Computed values

We ran DFT (r2SCAN) on Re2WZrN6 (space group Amm2) (temperature: 300) and found that its share of the heat-carrying phonons' scattering that is by four-phonon collisions at 300 K by the Boltzmann equation in r2SCAN is 1.6 % and its free path beyond which half of the heat is carried at 300 K by the Boltzmann equation in r2SCAN is 131.8 nm.
When GaRu4TaTiGe (space group P4/mmm) (temperature: 300) is calculated with DFT (r2SCAN), the share of the heat-carrying phonons' scattering that is by four-phonon collisions at 300 K by the Boltzmann equation in r2SCAN is 7.4 % and the free path beyond which half of the heat is carried at 300 K by the Boltzmann equation in r2SCAN is 26.6 nm.
We ran DFT (r2SCAN) on Mg8AgLu2LiS12 (space group C2) (temperature: 300) and found that its share of the heat-carrying phonons' scattering that is by four-phonon collisions at 300 K by the Boltzmann equation in r2SCAN is 16.0 % and its free path beyond which half of the heat is carried at 300 K by the Boltzmann equation in r2SCAN is 15.6 nm.
When WTa2EuS6 (space group Amm2) (temperature: 300) is calculated with DFT (r2SCAN), the share of the heat-carrying phonons' scattering that is by four-phonon collisions at 300 K by the Boltzmann equation in r2SCAN is 6.8 % and the free path beyond which half of the heat is carried at 300 K by the Boltzmann equation in r2SCAN is 59.4 nm.